{"compound": "amorphous Si2N2O with NH2, OH and NH surface densities of 1.7, 3.4 and 3.4 nm⁻², respectively", "system": "etch step (*NH)2(*O)Si(OH) + HCl(g) → (*NH)2(*O)SiCl + H2O(g) (HCl replacing OH), at the Si that starts bonded to O at 1.62, O at 1.66, N at 1.70 and N at 1.73 Å, whose 1.62 Å bond breaks, 1.18 nm² cell", "method": "transition-state theory on HSE06-D3(BJ)//r2SCAN+rVV10", "remark": "r2SCAN+rVV10 missed its lab check on barriers; its edge-sharing tetrahedra may be unusually reactive; one patch of a glass that a learned potential made; one site of one small amorphous model; the surface is metastable, as it has a lower form", "log₁₀[r(1 Torr, 250 °C)/s⁻¹] for reaction from the gas phase (r per free site)": -6.8, "log₁₀[r(1 Torr, 600 °C)/s⁻¹] for reaction from the gas phase (r per free site)": -2.9}
{"compound": "amorphous multicomponent oxide with In, Ga and Zn cations in a mole ratio of 1:3:6", "system": "O atom (neighbours Ga at 1.85 Å (which has 4 O), Zn at 1.97 Å (3 O), Zn at 2.04 Å (5 O), Zn at 2.21 Å (4 O); 2.92 Å from the defect) at an O vacancy (charge 0; the missing O was bonded to 1 Ga and 3 Zn; nearest metals Ga at 1.6 Å, Zn at 1.6 Å, Zn at 2.1 Å, Zn at 2.4 Å and Ga at 3.4 Å), 1 eV broadening, energy scale calibrated to ZnO's measured peak", "method": "r2SCAN with half a core hole", "remark": "such values missed their lab check; a learned potential made the glass", "O K-edge absorption threshold (taken at a cross-section of 0.25 Mb) [eV]": 531.78, "O K-edge XAS intensity-weighted average energy (IWAE, 528–548 eV) [eV]": 539.18, "position of the 1st of 4 absorption peaks at the O K edge [eV]": 535.0, "absorption peak position E_peak at the O K edge (peak 2 of 4) [eV]": 538.7, "O K-edge absorption peak energy (3rd of 4 peaks) [eV]": 542.9, "O K-edge XAS peak position (4th of 4 peaks) [eV]": 545.9}
{"compound": "m-HfO2", "system": "defect pair of an oxygen vacancy and silicon on the hafnium site, on the O site with 3 Hf neighbours at a mean 2.08 Å, net spin 1 μB at charge -1 and 0 μB at charge -2", "method": "r2SCAN", "remark": "the host also self-traps holes; such values missed their lab check", "PL band width W(0 K) for hole capture by the -2 state [eV]": 0.44}
{"compound": "monoclinic Ga2O3", "system": "defect pair of a gallium vacancy and zirconium on the gallium site, on the Ga site with 4 O neighbours at a mean 1.84 Å and the Ga site with 4 O neighbours at a mean 1.84 Å, net spin 2 μB at charge +2 and 1 μB at charge +1", "method": "DD-r2SCAN", "remark": "the same atoms are lower as another defect; one charge is never the lowest (negative U); the pair isn't bound at some charges; such values missed their lab check", "E(q = +2, Req of q = +1) − E(q = +2, Req of q = +2) [eV]": 1.63, "E(q = +1, Req of q = +2) − E(q = +1, Req of q = +1) [eV]": 2.67}
{"compound": "baddeleyite (ZrO2)", "system": "iridium on the zirconium site, net spin 4 μB at charge +3 and 3 μB at charge +2", "method": "HISS", "remark": "the spin is unsure; such values missed their lab check", "vertical emission energy for radiative capture of an electron by the defect in charge state +3 [eV]": 4.01}
{"compound": "wurtzite ZnO(10-10) fluorinated to 11.9 F/nm²", "system": "N atom (bonded to 2 C and Si, and to Zn of the surface) of intact adsorbed SiMe3(NMe2), coverage 0.75 per nm²", "method": "PBEsol ΔSCF on r2SCAN+rVV10 geometries", "remark": "not checked against measurements; the surface is metastable, as it has a lower form; a bond of the surface opens", "EB(N 1s) − EB(N 1s of N bonded to 2 C and one Si in SiMe3(NMe2) gas) [eV]": 2.23}
{"compound": "4H-SiC", "space_group": "P63mc", "system": "Al on Si's site next to Be on Si's site, 4H polytype, charge -1, spin 1, on the hexagonal site of Si and the hexagonal site of Si, about C1 symmetry", "method": "DD-PBE0 on HSE06 geometries", "remark": "such values missed their lab check; the ground state is unsure; not corrected for spin contamination", "ZFS parameter D (spin-spin only) [MHz]": 2172, "spin-spin ZFS parameter abs(ESS) [MHz]": 237}
{"compound": "reaction Ru(hfac)2(CO)2* → Ru(hfac)(CO)2* + hfac* on Ru(0001) precovered with 15.7 Zn per nm²", "system": "1.59 nm² cell, hfac: hexafluoroacetylacetonate", "method": "RPBE//rev-vdW-DF2", "remark": "DFT didn't follow the whole path", "apparent activation energy relative to the gas-phase reactant [eV]": 2.25}
{"compound": "additional molybdenum atom in the amorphous W2C matrix", "system": "relaxed from the largest voids, mean over sites", "method": "PBEsol on r2SCAN geometries", "remark": "not checked against measurements; a learned potential made the glass; an estimate, as the glass settled further at some sites", "incorporation energy with respect to bulk Mo [eV]": 0.82}
{"compound": "V_As centre in the near-interface region of Al2O3 on cation-terminated In0.5Ga0.5As(001)", "system": "4.9 Å into the In0.5Ga0.5As from interface 1, the upper cation-terminated (001) face of In0.5Ga0.5As against Al2O3, at a site bonded to 2 Ga + 2 In", "method": "HSE06", "remark": "one site in one model; one charge is only metastable; includes a wider rearrangement of the stack; not converged with the cell's size; this method missed its lab check", "Et − Ev (+2/+1), a-Al2O3 [eV]": 1.83, "(+2/+1) charge transition level below the CBM of amorphous Al2O3 [eV]": 3.61, "E(+1/0) − EV, with EV of In0.5Ga0.5As [eV]": 0.84, "trap depth below the In0.5Ga0.5As conduction band edge, +1/0 transition [eV]": -0.32, "Et − Ev (+1/0), a-Al2O3 [eV]": 3.23, "(+1/0) charge transition level below the CBM of amorphous Al2O3 [eV]": 2.21}
{"compound": "GaAl3P4", "space_group": "P-43m", "system": "interstitial Co, an ordered alloy", "method": "r2SCAN with HSE06 band edges", "remark": "a lower state may be missing; such peaks were too low in GaN", "vertical emission energy for radiative hole capture by the 0 state [eV]": 1.36}
{"compound": "pristine (110) face of RuAl", "system": "ordered monolayer of the thiol C6HF5S (R-SH → RS* + ½ H2, R = pentafluorophenyl)", "method": "rev-vdW-DF2", "remark": "this kind of calculation missed its lab check; r2SCAN+rVV10's magnetism here may be an artefact; at one density or more, a packing with broken molecules is lower, so the layer may not last", "packing density with the lowest energy per molecule among 2.66, 3.19 and 3.99 [molecules/nm²]": 2.66}
{"compound": "amorphous In-Ga oxide (In:Ga = 1:5)", "system": "Ga atom (neighbours O at 1.84, 1.84, 1.85 and 1.87 Å; nearest metal Ga at 3.06 Å; 4.77 Å from the defect) at an O vacancy with one H 3.1 Å away (charge 0; as a hydroxyl; the missing O was bonded to 1 In and 2 Ga; the metals nearest to the vacant site are Ga at 1.5 Å, Ga at 1.5 Å, Ga at 3.0 Å, In at 3.0 Å and In at 3.4 Å)", "method": "HSE06 on r2SCAN geometries", "remark": "a learned potential made the glass; this form is never the stable one in HSE06", "site-projected s spin magnetisation (PAW sphere) [electrons]": 0.006, "α minus β p-electron population in the atom's PAW sphere [electrons]": 0.003, "d-projected spin population within the atomic PAW sphere [electrons]": 0.001}
{"compound": "bixbyite In2O3", "space_group": "Ia-3", "system": "vanadium (V, which isn't a vacancy) on In's site, charge +1, spin 1/2, on the In site with 6 O at a mean 2.19 Å, about C2 symmetry, nucleus: In with 6 O at 2.17 to 2.27 Å, 3.78 Å from the atom with the most spin, mean of 2 alike", "method": "r2SCAN on HSE06 geometries", "remark": "rough, as it's sensitive to the k-mesh; the isotropic part lacks core polarization", "¹¹⁵In isotropic hyperfine constant [MHz]": 10.7, "anisotropic ¹¹⁵In hyperfine interaction constant b (A∥ = a + 2b) [MHz]": 0.60}
{"compound": "TiO2:V (anatase, 4 V in place of Ti plus 1 vacant Ti site per 16 f.u.)", "system": "lowest arrangement found, stress-free, space group C2, the ideal anatase cell's axes a ≤ b", "method": "LDA", "remark": "the same calculation in r2SCAN+rVV10 missed its lab check; the cell is polar, so this may be a frozen ferroelectric's response", "frequency of the soft mode polarized along a [cm^-1]": 51, "ω_soft (E ∥ b) [cm^-1]": 51, "soft-mode frequency along the c axis [cm^-1]": 350, "relative weight of the soft mode in the phonon part of the permittivity (E ∥ a)": 0.22, "soft-mode fraction of the ionic dielectric constant along b": 0.22, "relative contribution of the soft mode to the lattice dielectric constant along c": 0.65}
{"compound": "amorphous In-Ga mixed oxide with a molar In-to-Ga ratio of 1:1", "system": "O atom (bonded to 2 In and 1 Ga; 3.12 Å from the defect) at an O vacancy holding one H (charge +1; as H on metal; the missing O was bonded to 3 In and 1 Ga; nearest metals In at 2.5 Å, In at 2.5 Å, In at 2.7 Å, Ga at 2.7 Å and In at 3.0 Å)", "method": "HSE06 on r2SCAN geometries", "remark": "such values missed their lab check; a learned potential made the glass; includes a lasting rearrangement of the glass; the sign means little, as η is near 1", "nuclear quadrupole coupling constant C_Q of ¹⁷O [MHz]": 4.55}
{"compound": "Cu2O", "space_group": "Pn-3m, #224", "system": "defect pair of chlorine on the oxygen site and chlorine on the oxygen site, charge -2, atom: Cl with 6 Cu at 2.35 to 2.88 Å and 1 O at 2.86 Å, part of the defect", "method": "r2SCAN", "Cl Bader charge q (ground state) [e]": -0.68}
{"compound": "CdSe", "space_group": "P63mc", "system": "I on Se's site at the I2 stacking fault on (0001), charge +1", "method": "r2SCAN (VASP)", "remark": "not checked against measurements; uncertain by about 0.01 eV from the potential step across the fault", "dopant segregation energy at the site closest to the fault plane, taken from the side of the polar fault with the lower dopant energy, negative values meaning segregation is favored [eV]": 0.016, "dopant segregation energy at the most favorable site near the fault, taken from the side of the polar fault with the lower dopant energy, negative values meaning segregation is favored [eV]": 0.003}
{"compound": "amorphous In-Zn mixed oxide with a molar In-to-Zn ratio of 1:2", "system": "O atom (of a hydroxyl; neighbours Zn at 2.00 Å (which has 4 O), In at 2.17 Å (6 O), In at 2.24 Å (6 O); H at 1.020 Å; 1.02 Å from the defect) at interstitial H (charge +1; as a hydroxyl; nearest metals Zn at 2.3 Å, Zn at 2.4 Å, In at 2.4 Å, Zn at 2.4 Å and In at 2.8 Å), 1 eV broadening, energy scale calibrated to ZnO's measured peak", "method": "r2SCAN with half a core hole", "remark": "not checked against measurements; a learned potential made the glass", "maximum cross-section σ_max of the 1st of 2 O K-edge absorption peaks [Mb]": 0.73, "σ_abs at O K-edge peak 2 of 2 [Mb]": 1.54}
{"compound": "amorphous In-Ga-Zn oxide (In:Ga:Zn = 10:1:1)", "system": "H atom (of a hydroxyl; nearest O at 0.990 and 1.79 Å; its O has Zn at 2.00 Å (which has 5 O), In at 2.24 Å (6 O), In at 2.32 Å (6 O)) at interstitial H (charge +1; as a hydroxyl; nearest metals Zn at 2.5 Å, In at 2.8 Å, In at 2.9 Å, In at 3.0 Å and In at 3.0 Å)", "method": "r2SCAN", "remark": "such values missed their lab check, which had only other elements; a learned potential made the glass; the structure isn't a minimum in HSE06; includes a lasting rearrangement of the glass", "²H quadrupole coupling C_Q (eQV_zz/h) [MHz]": 0.219, "quadrupolar asymmetry": 0.04}
{"compound": "Mg at the Ir Σ3 (112)[1-10] symmetric tilt GB (fcc)", "system": "substituting for Ir 3.7 Å from the boundary plane, one solute atom per 0.72 nm²", "method": "r2SCAN", "remark": "this method missed its lab check", "E_seg vs. substitutional solute in bulk Ir (E_seg < 0: segregation favored) [eV]": -0.09}
{"compound": "w-AlN", "system": "defect pair of an interstitial hydrogen atom and hafnium on the aluminum site, charge -1, spin 1/2, about C1 symmetry, nucleus: Hf with 1 H at 1.86 Å and 4 N at 2.03 to 2.15 Å, part of the defect and with the most spin", "method": "PBEsol on HSE06 geometries", "∫(ρ↑ − ρ↓) dV over the atom's Voronoi cell [electrons]": 0.254}
{"compound": "zinc-blende ZnSe", "space_group": "F-43m, #216", "system": "defect pair of nitrogen on the selenium site and lithium on the zinc site, charge -1, C3v symmetry, local vibrational mode: the 3rd highest of 3, degenerate", "method": "r2SCAN", "remark": "the cell may be too small", "proportion of the vibrational mode's kinetic energy localised on the lithium of the defect": 0.93, "fraction of the mode's kinetic energy on a Se atom 2.54 Å from the defect's Li atom": 0.03, "vibration angle of the defect's Li atom from a ⟨110⟩ direction [deg]": 14}
{"compound": "one O atom on free-standing monolayer 1H-MoS2 with two S vacancies, one in each face and as close as they can be", "system": "at the transition state for passing through", "method": "r2SCAN+rVV10", "remark": "bonds of the sheet break open", "highest harmonic normal-mode frequency of the guest with all host atoms fixed [cm^-1]": 572, "2nd highest harmonic wavenumber of the guest with the sheet frozen [cm^-1]": 569, "harmonic wave number of the guest with the sheet clamped, 3rd highest mode, imaginary as negative [cm^-1]": -254}